{"compound": "MgBe3Ge4P8", "space_group": "C2, no. 5", "system": "(001) biaxial strain, ε_∥ = -2.25%, ε_⊥ = 0", "method": "HSE06", "calculated smallest direct gap [eV]": 1.562, "hole mass (harmonic mean over directions) [m_e]": 0.314, "mean in-plane stress, positive in tension [GPa]": -5.321}
{"compound": "Ti2Pt2In", "space_group": "P4/mbm", "method": "LAK", "remark": "doubtful", "refractive index at 589 nm": 3.513}
{"compound": "LaLuAl2O6", "space_group": "P-3m1, no. 164", "system": "at 5 gigapascals", "method": "HSE06", "calculated smallest direct gap [eV]": 5.570}
{"compound": "TiPt2S3Se3", "space_group": "P3m1, no. 156", "system": "biaxial ε_∥ = -1.6%, (0001) plane", "method": "HSEsol", "calculated band gap [eV]": 0.50}
{"compound": "BSb", "space_group": "P42/mnm, no. 136", "system": "[110], [001] shear strain component = +3.6%", "method": "TASK", "remark": "doubtful", "mean electron effective mass [m_e]": 0.36}
{"compound": "PtNi2Ge", "space_group": "I-4m2, no. 119", "method": "MACE-MPA-0 (machine-learned potential)", "lowest optical phonon at the zone centre (negative if imaginary) [cm⁻¹]": 90.74}
{"compound": "WTaRe2Te8", "space_group": "Imm2", "method": "LDA", "remark": "doubtful: the average over energy may be far from the value at the Fermi level itself, and can even change the other way", "density of states within about 0.4 eV of the Fermi level [states/eV per atom]": 0.577}
{"compound": "CuSn4", "space_group": "P3121, no. 152", "method": "PET-OMat-S (machine-learned potential)", "elastic constant C44 [GPa]": 12.10, "Poisson's ratio (Hill average)": 0.376, "longitudinal speed of sound in a polycrystal [km/s]": 2.956, "transverse speed of sound in a polycrystal [km/s]": 1.318, "elastic Debye temperature [K]": 151.3}
{"compound": "Al2TiO5", "space_group": "Pnnm, no. 58", "system": "(010) biaxial strain, ε_∥ = +3%, ε_⊥ = 0", "method": "HSE06", "calculated smallest direct gap [eV]": 5.535, "mean in-plane stress, positive in tension [GPa]": 9.846}
{"compound": "SrYFe2O5", "space_group": "P4/mmm", "method": "PBEsol", "bulk modulus [GPa]": 133}
{"compound": "ScGe2", "space_group": "Cmcm", "method": "rSCAN", "density of states within about 0.2 eV of the Fermi level [states/eV per atom]": 0.378}
{"compound": "Sn2ZrO4", "space_group": "P42/mbc, no. 135", "system": "in the unit cell of Sn2TiO4", "method": "r2SCAN", "calculated band gap [eV]": 1.73}